According to DFT-PBEsol, the band of the O-H stretch of OH bonded to Hf and O (one mode per cell) at the reacting site after the step O-HfCl3* + H2O2 → O-HfCl2(OOH)* + HCl (earlier: HfCl4 binds at O-H and loses Cl as HCl) on α-cristobalite SiO2(101) with 4.9 single silanols per nm² (1.6 nm² cell) (remark: not checked against measurements; the product may have lower forms) has an infrared band strength per cell for out-of-plane polarisation of 44 km/mol.